[transition-state theory with Eckart tunneling on PBE0-D3(BJ)//ωB97X-D3(BJ)] the gas-phase protolysis HfI4 + CH3SH → Hf(CH3S)I3 + HI (remark: the same calculation in ωB97M-V missed its lab check on rates): log10 of the high-pressure-limit rate constant (cm³ molecule⁻¹ s⁻¹) at 100 °C = -21.4, log10 of the high-pressure-limit rate constant (cm³ molecule⁻¹ s⁻¹) at 200 °C = -19.8, log10 of the high-pressure-limit rate constant (cm³ molecule⁻¹ s⁻¹) at 300 °C = -18.7, log10 of the high-pressure-limit rate constant (cm³ molecule⁻¹ s⁻¹) at 400 °C = -17.9